B20 CoSi (P213), neutral N interstitial, 32-atom cell
functional: AM05
calculated E_gap (HOMO-LUMO): 0.000 eV

TiHfSi₂ (Pmc2₁, orthorhombic), (010) slab, 15.3 Å thick film
functional: DFT (r2SCAN)
N(E) within ~0.2 eV of E_F: 0.566 states/eV per atom